Simulation summary

1. CuGaW2O8 (P2), P substituting for O (site 4 of 4), 1 in 16: HSE06 (remark: doubtful) theoretical width of the largest electronic gap close to EF 0.515 eV, M_tot per cell 1 Bohr magnetons, highest spin moment of any atom 0.655 Bohr magnetons
2. 3R-MoSe2, sheet, thickness 1 layer: TPSS (remark: doubtful: it includes the strain energy of another functional's geometry) formation energy per atom -0.7 eV per atom
3. BaZrO3 (I4/mcm), neutral Zr-site vacancy (V(Zr)), relative to the pure elements, supercell of 30 atoms: PBEsol (remark: doubtful: it includes the strain energy of another functional's geometry) defect formation energy 16.6 eV
4. Ga4Al2N5P (P3m1), neutral N-site vacancy (V(N)) (site 3 of 5), supercell of 36 atoms: r2SCAN mean density of states in a window of roughly ±0.4 eV centred on EF 0.099 states/eV per atom